Computed values

When ZnBeSeTe in Pmm2 is calculated with DFT-PBEsol, the calculated bandgap is 1.4 eV.
We ran DD-r2SCANH on C4H3BrN2 in P2_1/c (at p = 2 GPa) and found that its calculated bandgap is 5.6 eV.
We ran HSEsol on Al2WTi2 in C2/m (-2.4% (001) biaxial strain) and found that its calculated bandgap is 0.0 eV.
We ran HSE12s on Mn3Co3Ni2 in Immm (+1% biaxial strain in the (100) plane) and found that its calculated bandgap is 0.0 eV.
We ran DFT-r2SCAN on VTiTa2O8 in Cmmm and found that its calculated bandgap is 0.0 eV.
We ran PBEsol+D3(BJ) on BiSeO in I4/mmm and found that its calculated bandgap is 0.2 eV.
We ran DFT-r2SCAN on AlGa3BSb5 in R3m (+3% (0001) biaxial strain) and found that its calculated bandgap is 0.0 eV.
We ran HSE06+D3(BJ) on TlSeS in P2_1/c (at p = 1.5 GPa) and found that its calculated bandgap is 1.0 eV.
When InLa2Si2 in C2/m is calculated with DFT-r2SCAN, the calculated bandgap is 0.0 eV.
We ran r2SCAN0 on CO2 in P4_2/mnm and found that its calculated bandgap is 9.4 eV.
We ran r2SCAN+D3(BJ) on TaLuS4 in P2/m and found that its calculated bandgap is 0.4 eV.
We ran DFT-r2SCAN on Ni2PdPtMn2 in P4/mmm (at p = 6 GPa) and found that its calculated bandgap is 0.0 eV.
When ordered CuAlSeTe0.5S0.5 in P1 is calculated with r2SCAN0, the calculated bandgap is 3.1 eV.
When ordered CdPbS0.5SeTe0.5 in Amm2 is calculated with DFT-HSE06, the calculated bandgap is 1.4 eV.
When Zn10Au3RhMg2 in Cm is calculated with DFT-HSE06, the calculated bandgap is 0.0 eV.
We ran DFT-r2SCAN on In7NAs6 in R3m (+1.6% (0001) biaxial strain, out-of-plane dimension fixed) and found that its calculated bandgap is 0.0 eV.
When Al8Pb in I4/mmm is calculated with PBEsol+D3(BJ), the calculated bandgap is 0.0 eV.
We ran TASK on HfZnO3 in I4/mcm and found that its calculated bandgap is 2.2 eV.
When PbAg2SSe2 in Cmc2_1 (at the lattice parameters of Ag2SnSSe2) is calculated with rSCAN (remark: doubtful: so small a gap may close between the k-points), the calculated bandgap is 0.0 eV.
When C6H18B3Cl6N3Si3 in R3c is calculated with TM, the calculated bandgap is 5.4 eV.
We ran rSCAN on MnPdSeS3 in Cm (+1.6% uniaxial strain along [010]) and found that its calculated bandgap is 0.0 eV.
We ran DFT-r2SCAN on PbInZn4Hf6 in I4/mmm (+1% (001) biaxial strain) and found that its calculated bandgap is 0.0 eV.
When RuLiO3 in R-3 is calculated with DFT-r2SCAN (remark: doubtful: the gap is so narrow that the bands may be crossed or inverted), the calculated bandgap is 0.0 eV.
When ordered In0.5Ga0.5P0.5Sb0.5 in P222_1 is calculated with DFT-HSE06, the calculated bandgap is 0.5 eV.